{"formula": "hexagonal Ni2Ge", "sg": "P-62m", "case": "neutral point defect v_Ge (site 1 of 2), 27 atoms/cell", "xc": "HSE06", "density of states within about 0.4 eV of the Fermi level [states/eV per atom]": 0.415}
{"formula": "orthorhombic ordered PbS0.25Se0.75", "sg": "Pmm2", "case": "neutral point defect Se_i, 32-atom supercell, elemental reference states", "xc": "PET-OMat-S (machine-learned potential)", "remark": "doubtful: it includes the strain energy of another functional's geometry", "formation energy [eV]": 1.97}
{"formula": "monoclinic Mn3Pt5", "sg": "P2/m", "case": "neutral point defect H_i, 32 atoms/cell", "xc": "PBEsol", "density of states within about 0.4 eV of the Fermi level [states/eV per atom]": 0.636, "net spin moment of the cell [μB]": 0.088, "largest spin moment on one atom [μB]": 3.618}
{"formula": "UPt3", "sg": "P63/mmc", "case": "(0001) surface, 5.0 Å film", "xc": "r²SCAN", "surface energy [J/m2]": 1.49}
{"formula": "Sn3GeSi2", "sg": "Cm", "case": "Pb substituting for Sn (site 2 of 6), 1 in 18", "xc": "r²SCAN+rVV10+SOC", "remark": "doubtful: it includes the strain energy of another functional's geometry", "substitution energy [eV]": 0.57}
{"formula": "orthorhombic HfPtSi2", "sg": "Pmn21", "xc": "LDA", "density of states within about 0.2 eV of the Fermi level [states/eV per atom]": 0.280}
{"formula": "tetragonal Co2Zn2Ga", "sg": "P4/mbm", "case": "(1 0 0) surface, 8.8 Å thick film", "xc": "HISS", "calculated band gap [eV]": 0.00}
{"formula": "MgNbCo2", "case": "(110) film, approximately 11 Å thick, with In on the outermost Mg sites", "xc": "HSE06", "density of states within about 0.2 eV of the Fermi level [states/eV per atom]": 0.449, "spin polarisation near the Fermi level [%]": 5.29, "largest spin moment on one atom [μB]": 1.653}
{"formula": "monoclinic Rb2AgCl7", "sg": "C2/m", "xc": "PET-MAD-S 1.6 (machine-learned potential)", "shear modulus (Hill average) [GPa]": 5.64, "Young's modulus (Hill average) [GPa]": 14.84, "Poisson's ratio (Hill average)": 0.316, "longitudinal speed of sound in a polycrystal [km/s]": 2.708, "transverse speed of sound in a polycrystal [km/s]": 1.406, "elastic Debye temperature [K]": 149.7}
{"formula": "tetragonal ScTi2Pt9", "sg": "P4/mmm", "case": "neutral point defect H_i, 24 atoms/cell", "xc": "BEEF-vdW", "density of states within about 0.4 eV of the Fermi level [states/eV per atom]": 0.385}
{"formula": "hexagonal HfNbRh6", "sg": "P-6m2", "case": "point defect Au_Rh (site 2 of 2), 1/18 substitution", "xc": "TM", "density of states within about 0.4 eV of the Fermi level [states/eV per atom]": 0.809}
{"formula": "MgSc6In", "sg": "P4/mmm", "case": "Ta substituting for Sc (next to 2 In, 2 Mg and 8 Sc), 1 in 24", "xc": "mBEEF", "remark": "doubtful: it includes the strain energy of another functional's geometry", "substitution energy [eV]": 0.78}
{"formula": "kesterite Ag2ZnGeSe4", "xc": "HSE06", "calculated widest gap near the Fermi level [eV]": 1.263, "calculated gap between filled and empty levels [eV]": 1.263}
{"formula": "hexagonal Hf4SnAsN2", "sg": "P-6m2", "xc": "N12", "remark": "doubtful", "density of states within about 0.4 eV of the Fermi level [states/eV per atom]": 0.372}
{"formula": "AgCuAl3", "sg": "I4mm", "case": "neutral Cu-on-Ag antisite, 45-atom cell", "xc": "r²SCAN", "remark": "doubtful", "density of states within about 0.4 eV of the Fermi level [states/eV per atom]": 0.314}
{"formula": "monoclinic ordered GeS0.375Se0.375Te0.25", "sg": "Cm", "case": "sheet, thickness of 2 layers", "xc": "rVV10", "remark": "doubtful", "electron affinity [eV]": 3.72}